DFT results

one Nb adatom on a free-standing one-layer h-BN sheet with a single B vacancy whose 3 rim atoms are O in place of the host atoms (where it lands) was studied in r2SCAN+rVV10, where its Bader charge of Nb equals 0.17 e, its Hirshfeld moment of Nb equals 4.41 μB, its net spin moment equals 5 μB and its shortest Nb-O distance equals 2.28 Å.
Nb single atom on freestanding 1H-MoS₂ (monolayer) with a 21.8° tilt grain boundary of 5-7 dislocation cores and S-S bonds (where it lands) was studied in r2SCAN+rVV10, where its Bader charge of Nb equals 1.52 e, its Hirshfeld moment of Nb equals 0.00 μB, its net spin moment equals 1 μB, its shortest Nb-S distance equals 2.38 Å and its shortest Nb-Mo distance equals 2.58 Å.